Calculated properties

Formula & System & Functional & Remark & Quadrupole coupling C_Q of ¹⁷O [MHz] \\
\hline
amorphous Ga$_2$O$_3$ & O atom (bonded to 3 Ga at 1.84 to 2.18 Å), defect-free, quenched sample 8 & r²SCAN with semicore states & such values missed their lab check; a learned potential made the glass & 5.53 \\